DFT results

When a Ta atom (in C12H29N3Ta; bonded to 3 N, and to 3 O of the surface) of the adsorbed product of the step O-H* + Ta(NtBu)(NEt2)3 → O-Ta(NtBu)(NEt2)2* + HNEt2 on hydroxylated m-HfO2(001) at a bridging OH coverage of 7.6 nm⁻² (adsorbate coverage of 0.95 per nm²) is calculated with r²SCAN+rVV10 (remark: the product may have lower forms), the shortest Ta–N bond length is 1.78 Å, the max. Ta-N bond distance is 2.14 Å, the shortest Ta–O_surf bond distance is 2.16 Å, the maximum bond length r_max(Ta–O_surf) is 2.33 Å and the Δz above the uppermost heavy atom of the adsorbate-free surface is 1.3 Å. When a surface Ta atom (bonded to 3 N, and to O of the adsorbate; level with the adsorbate-free surface's top heavy atom; one of 3 alike) beside reacted iPrOH (split into C3H7O (on Ta) and H (on Ta)) on bare θ-TaN(0001), ending in Ta (adsorbate coverage of 1.12 per nm²) is calculated with r²SCAN+rVV10 (remark: the surface is metastable, as it has a lower form; other products may be lower), the shortest Ta–N bond length is 2.22 Å, the max. Ta-N bond distance is 2.25 Å and the surface–adsorbate Ta–O bond length is 2.17 Å.